Simulation summary

r²SCAN+U+rVV10 gives V₃P₄O₁₆ (space group C2/c) a net spin moment of 0.13 μB/atom.

r2SCAN gives ZnScY₂C (space group P4/mmm) a net spin moment of 0.00 μB/atom.

r2SCAN predicts that Sc5Ir4Al (space group P4/mmm) has a net spin moment of 0.01 μB/atom.

r2SCAN gives Co₁₇Hf₂ (space group R3̄m) a net spin moment of 1.45 μB/atom.

r²SCAN+U predicts that spinel zinc ferrite (space group Fd3̄m) has a net spin moment of 0.00 μB/atom.

r²SCAN+U gives SnCrK₂F₆ (space group C2/m) a net spin moment of 0.00 μB/atom.

r2SCAN predicts that CuIrTi₆ (space group I4/mmm) has a net spin moment of 0.00 μB/atom.

r²SCAN+U predicts that Fe₁₆Ni₇ZnO₃₂ (space group P1) has a net spin moment of 0.43 μB/atom.

r²SCAN+U gives CsK2CeF6 (space group R3) a net spin moment of 0.10 μB/atom.

r2SCAN gives PtCoV₆ (space group Pm3̄) a net spin moment of 0.10 μB/atom.

r²SCAN+U predicts that NpCsF₅ (space group C2/c) has a net spin moment of 0.00 μB/atom.

r2SCAN predicts that AlPd₆Mn (space group P4/mmm) has a net spin moment of 0.57 μB/atom.

r2SCAN predicts that IrCr₂N (space group R3m) has a net spin moment of 0.00 μB/atom.

r²SCAN+U+rVV10 gives C₃H₇CoNO₇ (space group P2₁2₁2₁) a net spin moment of 0.00 μB/atom.

r2SCAN predicts that YSc2Se (space group Cmcm) has a net spin moment of 0.21 μB/atom.

r2SCAN gives U₂BaS₅ (space group P2₁/c) a net spin moment of 0.50 μB/atom.

r2SCAN gives kappa-phase V₄Hf₉S a net spin moment of 0.01 μB/atom.

r²SCAN+rVV10 gives ReK₂S₄ (space group P2₁/m) a net spin moment of 0.14 μB/atom.

r²SCAN+U+rVV10 predicts that Mn₂PbK₃Cl₉ (space group P3̄m1) has a net spin moment of 0.00 μB/atom.

r²SCAN+rVV10 gives Tl3Ce2MnSe6 (space group C2/m) a net spin moment of 0.00 μB/atom.

r2SCAN predicts that Rh₄Pd₃CaO₁₂ (space group Im3̄) has a net spin moment of 0.11 μB/atom.

r2SCAN gives Cu₃NaK₄F₁₂ (space group Im3̄m) a net spin moment of 0.00 μB/atom.

r²SCAN+rVV10 predicts that FeY₂B (space group R3m) has a net spin moment of 0.27 μB/atom.

r2SCAN predicts that MoSc₃N₄ (space group P2/c) has a net spin moment of 0.00 μB/atom.

r²SCAN+U gives IrNiBa₂O₆ (space group Fm3̄m) a net spin moment of 0.00 μB/atom.

r²SCAN+U gives VNb₂Ra₃O₉ (space group P3̄m1) a net spin moment of 0.00 μB/atom.

r2SCAN gives La8CoRhPd2 (space group P2/m) a net spin moment of 0.00 μB/atom.

r2SCAN gives IrNa₂H₂F₈ (space group C2/m) a net spin moment of 0.08 μB/atom.

r2SCAN predicts that Ni₆MnSb (space group P6̄m2) has a net spin moment of 0.82 μB/atom.

r2SCAN gives GdRbF₄ (space group P4/mmm) a net spin moment of 1.17 μB/atom.

r²SCAN+U gives U3O6S2 (space group Amm2) a net spin moment of 0.00 μB/atom.

r²SCAN+U predicts that Eu2NiO4 (space group I4/mmm) has a net spin moment of 1.60 μB/atom.